Computed values

zirconium gallium carbide (Zr4GaC3) (P6_3/mmc, no. 194), (10-10) facet, slab: large | r²SCAN | r2SCAN-calculated oxygen adsorption energy ΔE_O -2.388 eV
hafnium zirconium nitride (HfZr2N) (Cmc2_1, no. 36), (010) facet | r²SCAN | r2SCAN-calculated oxygen adsorption energy ΔE_O -3.479 eV
Co2VGa (Fm-3m), (110) surface | r²SCAN | r2SCAN-calculated oxygen adsorption energy ΔE_O -1.556 eV
Nb10C7 (C2/m), (151) surface | r²SCAN | r2SCAN-calculated oxygen adsorption energy ΔE_O -2.744 eV
molybdenum ruthenium phosphide (Mo2RuP) (C2/m, no. 12), (110) facet | r²SCAN | r2SCAN-calculated oxygen adsorption energy ΔE_O -1.02 eV | r2SCAN-calculated nitrogen adsorption energy ΔE_N -0.88 eV | E_ads(N) − E_ads(O) (r2SCAN) 0.14 eV
tantalum nickel antimonide (TaNi15Sb4) (P4/mmm, no. 123), (115) facet | r²SCAN | r2SCAN-calculated oxygen adsorption energy ΔE_O -1.37 eV | r2SCAN-calculated nitrogen adsorption energy ΔE_N -0.81 eV | E_ads(N) − E_ads(O) (r2SCAN) 0.567 eV
strontium nickel germanide (SrNi6Ge4) (P-6m2, no. 187), (20-21) facet | r²SCAN | r2SCAN-calculated oxygen adsorption energy ΔE_O -0.60 eV | r2SCAN-calculated nitrogen adsorption energy ΔE_N -0.18 eV | E_ads(N) − E_ads(O) (r2SCAN) 0.419 eV
manganese iron boride (Mn2FeB2) (Cmmm, no. 65), (111) facet, slab: large | r²SCAN | r2SCAN-calculated oxygen adsorption energy ΔE_O -1.279 eV
hafnium zirconium nitride (HfZrN2) (R-3m, no. 166), (10-14) facet | r²SCAN | r2SCAN-calculated oxygen adsorption energy ΔE_O -1.234 eV
hafnium titanium nitride (Hf4TiN5) (C2/m, no. 12), (31-2) facet, slab: large | r²SCAN | r2SCAN-calculated oxygen adsorption energy ΔE_O -1.548 eV
YNi3P2 (C2/m), (11-3) surface | r²SCAN | r2SCAN-calculated oxygen adsorption energy ΔE_O -0.57 eV | r2SCAN-calculated nitrogen adsorption energy ΔE_N -0.06 eV | E_ads(N) − E_ads(O) (r2SCAN) 0.506 eV
niobium carbide (Nb6C5) (Pmmm, no. 47), (310) facet | r²SCAN | r2SCAN-calculated oxygen adsorption energy ΔE_O -2.159 eV
Nb2AlC MAX phase (P63/mmc), (10-10) surface | r²SCAN | r2SCAN-calculated oxygen adsorption energy ΔE_O -2.427 eV
PrCuGe2 (Cmcm), (131) surface, slab: large | r²SCAN | r2SCAN-calculated oxygen adsorption energy ΔE_O -0.75 eV
thorium iron boride (Th2Fe3B6) (Cmmm, no. 65), (001) facet, slab: large | r²SCAN | r2SCAN-calculated oxygen adsorption energy ΔE_O -2.789 eV
La-Zr-Ir compound LaZrIr (P4/nmm, no. 129), (001) facet | r²SCAN | r2SCAN-calculated oxygen adsorption energy ΔE_O -2.20 eV | r2SCAN-calculated nitrogen adsorption energy ΔE_N -1.81 eV | E_ads(N) − E_ads(O) (r2SCAN) 0.391 eV
MnNi5P (P4/mmm), (112) surface, slab: large | r²SCAN | r2SCAN-calculated oxygen adsorption energy ΔE_O -0.45 eV
titanium platinum antimonide (TiPt5Sb) (P4/mmm, no. 123), (001) facet | r²SCAN | r2SCAN-calculated oxygen adsorption energy ΔE_O 2.082 eV | r2SCAN-calculated adsorption energy E_ads for OOH 4.30 eV | E_ads(O) − E_ads(OOH) (r²SCAN) -2.21 eV
NbRh4In3 (I4/mmm), (114) surface | r²SCAN | r2SCAN-calculated oxygen adsorption energy ΔE_O -0.79 eV | r2SCAN-calculated adsorption energy E_ads for CO -1.72 eV | E_ads(O) − E_ads(CO) (r²SCAN) 0.925 eV
arsenopyrite-type RhSb2 (100) surface | r²SCAN | r2SCAN-calculated oxygen adsorption energy ΔE_O 1.01 eV | r2SCAN-calculated carbon adsorption energy ΔE_C 4.33 eV | E_ads(C) − E_ads(O) (r2SCAN) 3.314 eV
D03 Fe3Ga (110) surface (Fm-3m, no. 225) | r²SCAN | r2SCAN-calculated oxygen adsorption energy ΔE_O -1.072 eV
iron cobalt silicide (Fe2Co3Si) (Cmmm, no. 65), (010) facet | r²SCAN | r2SCAN-calculated oxygen adsorption energy ΔE_O -0.839 eV
lithium cobalt oxide (LiCo3O6) (C2/m, no. 12), (10-1) facet | r²SCAN | r2SCAN-calculated oxygen adsorption energy ΔE_O 2.631 eV | r2SCAN-calculated adsorption energy E_ads for OOH 3.93 eV | E_ads(O) − E_ads(OOH) (r²SCAN) -1.30 eV
Rh-Ni-Sn compound Rh2NiSn (Fm-3m, no. 225), (110) facet | r²SCAN | r2SCAN-calculated oxygen adsorption energy ΔE_O 0.63 eV | r2SCAN-calculated carbon adsorption energy ΔE_C 1.90 eV | E_ads(C) − E_ads(O) (r2SCAN) 1.27 eV
Fe-Ni compound FeNi8 (I4/mmm, no. 139), (301) facet | r²SCAN | r2SCAN-calculated oxygen adsorption energy ΔE_O -0.221 eV
cobalt boride (Co2B) (I4/mcm, no. 140), (211) facet | r²SCAN | r2SCAN-calculated oxygen adsorption energy ΔE_O -0.59 eV | r2SCAN-calculated nitrogen adsorption energy ΔE_N -0.53 eV | E_ads(N) − E_ads(O) (r2SCAN) 0.057 eV
manganese iron silicide (Mn3Fe2Si3) (P6_3/mcm, no. 193), (10-12) facet, slab: large | r²SCAN | r2SCAN-calculated oxygen adsorption energy ΔE_O -1.002 eV
yttrium boride (YB12) (Fm-3m, no. 225), (100) facet, slab: large | r²SCAN | r2SCAN-calculated oxygen adsorption energy ΔE_O -1.445 eV
Ni-Cu compound Ni3Cu (I4/mmm, no. 139), (112) facet | r²SCAN | r2SCAN-calculated oxygen adsorption energy ΔE_O -0.05 eV | r2SCAN-calculated carbon adsorption energy ΔE_C 2.12 eV | E_ads(C) − E_ads(O) (r2SCAN) 2.169 eV
hafnium tantalum carbide (Hf2Ta2C3) (C2/m, no. 12) | r²SCAN | r2SCAN-calculated oxygen adsorption energy ΔE_O -3.521 eV
hafnium manganese antimonide (HfMnSb2) (P-3m1, no. 164), (01-11) facet | r²SCAN | r2SCAN-calculated oxygen adsorption energy ΔE_O -0.156 eV
Pt-Au compound Pt2Au3 (R-3m, no. 166), (0001) facet, slab: large | r²SCAN | r2SCAN-calculated oxygen adsorption energy ΔE_O 2.61 eV | r2SCAN-calculated adsorption energy E_ads for CO -0.50 eV | E_ads(O) − E_ads(CO) (r²SCAN) 3.108 eV